We ran PBE on Ni2Cu13Sb12 (C2) and found that its net magnetic moment is 0.0 μB/atom.

When RbNiGe3O8 (C2) is calculated with r²SCAN, the net magnetic moment is 0.0 μB/atom.

When Co2Ni2Al3 (R-3m) is calculated with r²SCAN, the net magnetic moment is 0.5 μB/atom.

When MnPBr (Pca21) (spins ferromagnetic) is calculated with LDA, the net magnetic moment is 0.9 μB/atom.

When Na6NiO4 (Cmc21) is calculated with r²SCAN, the net magnetic moment is 0.2 μB/atom.

We ran TPSS on Cs3MnBr5 (I4/mcm) and found that its net magnetic moment is 0.6 μB/atom.

When Fe2PtPd (P4/mmm) (spins alternating (110) planes) is calculated with PW91, the net magnetic moment is 0.0 μB/atom.

We ran r²SCAN on bcc elemental iron (Im-3m) and found that its net magnetic moment is 2.6 μB/atom. When it is measured, the saturation moment per atom is 2.216 μB (near 0 K).